Computed values

[r2SCAN+rVV10] KAgSrCl4 [P21/m, no. 11]: Ag–Cl nearest-neighbor distance = 2.45 Å, Sr–Cl nearest-neighbor distance = 2.90 Å, K–Cl nearest-neighbor distance = 3.00 Å
[DFT (r2SCAN)] Mo3S3I [R-3, no. 148]: Mo–S nearest-neighbor distance = 2.42 Å, Mo–I nearest-neighbor distance = 2.80 Å
[DFT (r2SCAN)] Sc6InP2Se3 [C2/m, no. 12]: Sc–P nearest-neighbor distance = 2.61 Å, Sc–Se nearest-neighbor distance = 2.67 Å, Sc–In nearest-neighbor distance = 2.82 Å
[r2SCAN+rVV10] Fr5PdO2Se [P4/mmm, no. 123]: Pd–O nearest-neighbor distance = 1.93 Å, Fr–O nearest-neighbor distance = 2.98 Å, Fr–Se nearest-neighbor distance = 3.95 Å
[DFT (r2SCAN)] Mn2Pt6Zn [P42/mnm]: Pt–Zn nearest-neighbor distance = 2.65 Å, Mn–Pt nearest-neighbor distance = 2.67 Å
[DFT (r2SCAN)] Y3PdAl3Si2 [P-62m]: Pd–Al nearest-neighbor distance = 2.68 Å, Al–Si nearest-neighbor distance = 2.69 Å, Y–Pd nearest-neighbor distance = 2.87 Å
[DFT (r2SCAN)] Ag3PS3 [C2/c, no. 15]: P–S nearest-neighbor distance = 2.10 Å, Ag–P nearest-neighbor distance = 2.45 Å, Ag–S nearest-neighbor distance = 2.48 Å
[r2SCAN+rVV10] La2ONAt [C2/m, no. 12]: La–O nearest-neighbor distance = 2.31 Å, La–N nearest-neighbor distance = 2.36 Å, La–At nearest-neighbor distance = 3.66 Å
[DFT (r2SCAN)] Ni5Sb [Cmme, no. 67]: first-neighbor distance r(Ni–Ni) = 2.43 Å, Ni–Sb nearest-neighbor distance = 2.56 Å
[r2SCAN+U+rVV10] Ba2CoBr6 [P21/c]: Co–Br nearest-neighbor distance = 2.57 Å, Ba–Br nearest-neighbor distance = 3.24 Å
[r2SCAN+rVV10] Fr2AsBr5 [I4mm]: As–Br nearest-neighbor distance = 2.37 Å, Fr–Br nearest-neighbor distance = 3.77 Å
[DFT (r2SCAN)] Ba3Ni7Al2 [R-3m, no. 166]: first-neighbor distance r(Ni–Ni) = 2.36 Å, Ni–Al nearest-neighbor distance = 2.40 Å, Ba–Ni nearest-neighbor distance = 3.14 Å, first-neighbor distance r(Ba–Ba) = 3.36 Å
[r2SCAN+rVV10] Ta2MoTe6 [Cm, no. 8]: Mo–Te nearest-neighbor distance = 2.75 Å, Ta–Te nearest-neighbor distance = 2.78 Å
[DFT (r2SCAN)] SrCaAl [Cmcm, no. 63]: first-neighbor distance r(Al–Al) = 2.67 Å, Ca–Al nearest-neighbor distance = 3.24 Å, Sr–Al nearest-neighbor distance = 3.48 Å
[r2SCAN+U+rVV10] K3TlMn2Cl9 [P-3m1, no. 164]: Mn–Cl nearest-neighbor distance = 2.44 Å, Tl–Cl nearest-neighbor distance = 2.77 Å, K–Cl nearest-neighbor distance = 3.40 Å
[r2SCAN+rVV10] Ba5Sb2OS [P4/mmm, no. 123]: Ba–O nearest-neighbor distance = 2.57 Å, Ba–S nearest-neighbor distance = 3.02 Å, Ba–Sb nearest-neighbor distance = 3.57 Å
[DFT (r2SCAN)] FePtSb4 [P2/m, no. 10]: Fe–Sb nearest-neighbor distance = 2.53 Å, Pt–Sb nearest-neighbor distance = 2.68 Å
[DFT (r2SCAN)] La2NiPd3Al2 [P3m1, no. 156]: Ni–Al nearest-neighbor distance = 2.55 Å, Pd–Al nearest-neighbor distance = 2.59 Å, La–Ni nearest-neighbor distance = 2.90 Å, La–Pd nearest-neighbor distance = 2.97 Å
[DFT (r2SCAN)] Ca8Ga2Ge [C2/m, no. 12]: Ca–Ga nearest-neighbor distance = 3.03 Å, Ca–Ge nearest-neighbor distance = 3.11 Å
[DFT (r2SCAN)] Zr7Bi4 [C2/m, no. 12]: Zr–Bi nearest-neighbor distance = 2.92 Å
[DFT (r2SCAN)] Ti6Ni5Ru [C2/m]: Ti–Ni nearest-neighbor distance = 2.49 Å, Ti–Ru nearest-neighbor distance = 2.63 Å
[DFT (r2SCAN)] CuNiSeS [R3m, no. 160]: Ni–S nearest-neighbor distance = 2.16 Å, Cu–S nearest-neighbor distance = 2.24 Å, Ni–Se nearest-neighbor distance = 2.32 Å
[DFT (r2SCAN)] Sr3Ca12Zn [P4/mmm, no. 123]: first-neighbor distance r(Ca–Ca) = 3.48 Å, Ca–Zn nearest-neighbor distance = 3.48 Å, Sr–Ca nearest-neighbor distance = 4.01 Å
[r2SCAN+U+rVV10] CsBiVI6 [P312, no. 149]: V–I nearest-neighbor distance = 2.87 Å, Bi–I nearest-neighbor distance = 3.08 Å, Cs–I nearest-neighbor distance = 3.77 Å
[DFT (r2SCAN)] Hf2Ta5Fe6 [R-3m, no. 166]: first-neighbor distance r(Fe–Fe) = 2.45 Å, first-neighbor distance r(Ta–Ta) = 2.53 Å, Ta–Fe nearest-neighbor distance = 2.60 Å, Hf–Ta nearest-neighbor distance = 2.83 Å
[DFT (r2SCAN)] Ta2CrMn8Al [Cm, no. 8]: first-neighbor distance r(Mn–Mn) = 2.35 Å, Ta–Mn nearest-neighbor distance = 2.76 Å, first-neighbor distance r(Ta–Ta) = 2.78 Å, Cr–Mn nearest-neighbor distance = 2.79 Å, Mn–Al nearest-neighbor distance = 2.81 Å
[DFT (r2SCAN)] Ca3Fe4Si4 [I-43m, no. 217]: Fe–Si nearest-neighbor distance = 2.33 Å, Ca–Si nearest-neighbor distance = 3.01 Å
[r2SCAN+rVV10] Sr6AuAs2N [P21/c, no. 14]: Sr–N nearest-neighbor distance = 2.56 Å, Sr–Au nearest-neighbor distance = 3.08 Å, Sr–As nearest-neighbor distance = 3.10 Å
[DFT (r2SCAN)] HfFeZn2 [Cmcm, no. 63]: first-neighbor distance r(Zn–Zn) = 2.43 Å, Fe–Zn nearest-neighbor distance = 2.46 Å, Hf–Fe nearest-neighbor distance = 2.73 Å
[r2SCAN+U] ErCu(TeO3)2Br [P21/c, no. 14]: Te–O nearest-neighbor distance = 1.87 Å, Cu–O nearest-neighbor distance = 1.90 Å, Er–O nearest-neighbor distance = 2.28 Å, Cu–Br nearest-neighbor distance = 2.92 Å
[DFT (r2SCAN)] V6MoRu [Amm2, no. 38]: V–Ru nearest-neighbor distance = 2.52 Å, V–Mo nearest-neighbor distance = 2.53 Å, first-neighbor distance r(V–V) = 2.53 Å
[r2SCAN+rVV10] SrUP2S8 [P42/mbc, no. 135]: P–S nearest-neighbor distance = 2.00 Å, U–S nearest-neighbor distance = 2.76 Å, Sr–S nearest-neighbor distance = 3.08 Å